Q: What does HSE06 give for TlCuTcBr6 (space group P312)?
A: The computed minimum direct band gap is 1.21 eV.

Task: estimate the HSE06 result for ordered Ge0.5Si0.5S2 (space group I-4).
Answer: computed minimum direct band gap 3.80 eV and computed fundamental gap including spin–orbit effects 3.58 eV

Task: estimate the HSE06 result for Bi2Sn5S8 (space group P-3m1).
Answer: computed minimum direct band gap 0.36 eV and computed fundamental gap including spin–orbit effects 0.00 eV

Q: What does HSE06 give for Ag2Cu(NO3)4 (space group P-1)?
A: The computed minimum direct band gap is 3.50 eV.

Task: estimate the r²SCAN result for Pb10O4(BO3)3I3 (space group Cc).
Answer: computed minimum direct band gap 2.81 eV and computed fundamental gap including spin–orbit effects 2.50 eV

Task: estimate the HSE06 result for DyErO2S (space group P3m1) (remark: 4f levels left out).
Answer: computed minimum direct band gap 4.32 eV

Q: What does HSE06 give for MnFeAlS4 (space group P4122)?
A: The computed minimum direct band gap is 1.13 eV.

Q: What does r²SCAN give for TlZnCrSe3 (space group P21/m)?
A: The computed minimum direct band gap is 1.04 eV and the computed fundamental gap including spin–orbit effects is 0.83 eV.

Q: What does HSE06 give for C13H8Cl2N6O2 (space group P-1)?
A: The computed minimum direct band gap is 2.69 eV and the computed fundamental gap including spin–orbit effects is 2.66 eV.

Task: estimate the HSE06 result for Rb2KGdCl6 (space group Fm-3m).
Answer: computed minimum direct band gap 6.14 eV

Q: What does HSE06 give for Ba3VO6 (space group Cmc21)?
A: The computed minimum direct band gap is 1.13 eV.

Q: What does r2SCAN+rVV10 give for K3InSb2 (space group Ibam)?
A: The computed minimum direct band gap is 1.22 eV and the computed fundamental gap including spin–orbit effects is 1.01 eV.

Q: What does HSE06 give for PbCoOsO6 (space group P312)?
A: The computed minimum direct band gap is 0.88 eV.

Q: What does HSE06 give for KTlAgCl6 (space group C2)?
A: The computed minimum direct band gap is 1.73 eV and the computed fundamental gap including spin–orbit effects is 1.63 eV.

Task: estimate the HSE06 result for PaSbSe4 (space group C2/m).
Answer: computed minimum direct band gap 1.86 eV, computed fundamental gap including spin–orbit effects 1.43 eV and computed direct band gap with SOC 1.64 eV

Q: What does HSE06 give for GaPO3Se (space group P1)?
A: The computed minimum direct band gap is 4.36 eV and the computed fundamental gap including spin–orbit effects is 4.29 eV.

Task: estimate the r2SCAN+rVV10 result for K2CaZr(C2O4)4·8H2O (space group I-4).
Answer: computed minimum direct band gap 3.62 eV

Task: estimate the HSE06 result for Pb3GeO5 (space group P21).
Answer: computed minimum direct band gap 3.40 eV, computed fundamental gap including spin–orbit effects 3.14 eV and computed direct band gap with SOC 3.25 eV

Task: estimate the HSE06 result for Y3In3ZrSe8 (space group R-3m).
Answer: computed minimum direct band gap 0.51 eV, computed fundamental gap including spin–orbit effects 0.49 eV and computed direct band gap with SOC 0.49 eV

Task: estimate the HSE06 result for CrV2O7 (space group Pa-3).
Answer: computed minimum direct band gap 2.01 eV

Task: estimate the HSE06 result for MoSAt (space group F-43m).
Answer: computed minimum direct band gap 1.66 eV, computed fundamental gap including spin–orbit effects 0.77 eV and computed direct band gap with SOC 1.59 eV

Q: What does HSE06 give for CaLaMnNbO6 (space group Pc)?
A: The computed minimum direct band gap is 3.91 eV.

Task: estimate the HSE06 result for Nd2SnS5 (space group Pbam) (remark: 4f levels left out).
Answer: computed minimum direct band gap 0.72 eV

Task: estimate the HSE06 result for perovskite KMgH3.
Answer: computed minimum direct band gap 5.86 eV and computed fundamental gap including spin–orbit effects 3.56 eV